Simulation summary

## orthorhombic LuCuS2 (Pnma)
Boltzmann equation in r2SCAN results
mean lattice thermal conductivity at 300 K by the Boltzmann equation in r2SCAN: 2.03 W/(m K)

## tetragonal RbAcMo2O8 (I-4)
r²SCAN results
volume: 16.1 Å³/atom

## LaAcCrS4 (I4mm)
r2SCAN+rVV10 results
calculated band gap: 0.00 eV

## cubic Ba2HgBi (Fm-3m)
PBEsol, at 300 K with vibrations results
volume at 300 K with vibrations by PBEsol: 36.94 Å³ per atom

## orthorhombic LiCuTe2 (Pmm2)
r2SCAN+rVV10, from the Fermi surface results
mean plasma frequency: 5.04 eV

## Hf2Zr2B2Cl3 (P-3m1)
r2SCAN+rVV10 results
net magnetic moment: 0.00 μB/atom

## Zr2TlC MAX phase
r²SCAN results
plasma energy in r2SCAN: 3.88 eV
resistivity at 300 K of a square wire 8 nm wide in r2SCAN: 22.3 μΩ cm
phonon-limited resistivity at 77 K by Ziman's formula in r2SCAN: 2.15 μΩ cm
rise of the phonon-limited resistivity with temperature at 300 K in r2SCAN: 0.39 % per K
Drude lifetime of the electrons at 300 K in r2SCAN: 21.5 fs
ratio of the highest to the lowest resistivity by direction in r2SCAN: 6.27

## hexagonal LaRu2H6 (P6/mmm)
a learned potential, which relaxed it where DFT didn't results
volume, as a learned potential alone relaxes it: 9.26 Å³ per atom
formation energy, as a learned potential alone relaxes it: -0.192 eV per atom
energy above rivals, as a learned potential alone relaxes it: 151 meV per atom

## V5BeB3P3 (P3m1)
r2SCAN+rVV10 results
net magnetic moment: 0.00 μB/atom

## BeTiO3 (Amm2)
r²SCAN results
electronic permittivity by r2SCAN: 3.66

## B2 ScAg (Pm-3m)
PBEsol, quasi-harmonic to first order results
mean linear thermal expansion at 300 K by PBEsol: 13.9 10⁻⁶/K
mean linear thermal expansion from 300 to 1000 K by PBEsol: 14.4 10⁻⁶/K
mean Grüneisen parameter at 300 K by PBEsol: 1.78

## tetragonal Mg2ZnAs2 (P42/nmc)
HSE results
calculated band gap: 0.99 eV

## hexagonal Sr2Cu2Br (P-6m2)
GGA-PBEsol results
phonon-limited resistivity at 300 K: 17.3 μΩ cm

## monoclinic PbSnI4 (P21/m)
HSE06+D3 results
calculated least direct gap: 1.91 eV
calculated band gap with spin-orbit coupling: 1.59 eV
density: 5.72 g/cm³
energy above competing phases: 41 meV/atom

## orthorhombic Ti2BN (Cmcm)
r2SCAN, at 300 K with vibrations results
volume at 300 K with vibrations by r2SCAN: 10.19 Å³ per atom

## cubic LaAgTi2O6 (Fm-3m)
r²SCAN results
formation energy: -2.96 eV/atom